Simulation summary

We ran DFT-HSE06 on Ba4PuN5 in I4, No. 79 and found that its theoretical band gap is 1.73 eV.

We ran r2SCAN+rVV10 on MgGaAlSe<sub>4</sub> in I-4, No. 82 and found that its theoretical band gap is 2.92 eV.

When C9H14AgN3O5 in P-1 is calculated with r2SCAN+rVV10, the elastic constant (C44) is 6.1 GPa, the elastic constant (C55) is 4.1 GPa, the elastic constant (C66) is 4.9 GPa, the elastic constant (C14) is -3.5 GPa, the elastic constant (C15) is -0.5 GPa and the elastic constant (C16) is 0.6 GPa.

When Na<sub>2</sub>YIrO<sub>6</sub> in P2<sub>1</sub>/c, No. 14 is calculated with DFT-r2SCAN, the mean Bader basin volume (Na) is 8.3 Å³, the mean Bader basin volume (Y) is 12.3 Å³, the mean Bader basin volume (Ir) is 10.0 Å³ and the mean Bader basin volume (O) is 14.4 Å³.

We ran DFT-r2SCAN on Hf<sub>3</sub>TaFe<sub>8</sub> in R3m, No. 160 and found that its states at the Fermi level per eV per atom of its element (Hf 5d) is 0.39, its states at the Fermi level per eV per atom of its element (Ta 5d) is 0.65 and its states at the Fermi level per eV per atom of its element (Fe 3d) is 0.40.

When CsPaOSe2 in P21/m is calculated with r2SCAN+rVV10, the volume is 31.8 Å³ per atom.

We ran DFT-r2SCAN on LaMg<sub>2</sub>Pd<sub>4</sub>Al in R-3m, No. 166 and found that its mean Bader charge (La) is 1.52 e, its mean Bader charge (Mg) is 1.55 e, its mean Bader charge (Pd) is -1.57 e and its mean Bader charge (Al) is 1.67 e.

We ran r2SCAN+rVV10 on Sr5Bi2OS in P4/mmm and found that its nearest neighbours (Sr–O) is 2.44 Å, its nearest neighbours (Sr–S) is 2.88 Å and its nearest neighbours (Sr–Bi) is 3.39 Å.

We ran DFT-r2SCAN on Ca6MgIn in I4/mmm and found that its energy of formation is -0.18 eV per atom.

When NiCu in P6<sub>3</sub>/mmc, No. 194 is calculated with DFT-r2SCAN, the bulk modulus is 193 GPa.

We ran r2SCAN+rVV10 on RbPrSeS in R3m and found that its electron mass (in the ab plane) is 0.49 m_e and its electron mass (along c) is 0.72 m_e.

We ran DFT-r2SCAN on Ba<sub>3</sub>Cu<sub>4</sub>Zn<sub>2</sub> in C2/m, No. 12 and found that its unscreened plasma energy of free electrons is 3.07 eV, its least unscreened plasma energy over polarisations is 2.15 eV, its lowest plasmon is 8.40 eV, its plasmonic quality −ε1/ε2 at 633 nm is 0.65, its sunlight absorbed by an opaque piece is 37 % and its daylight through a 10 nm film is 39 %.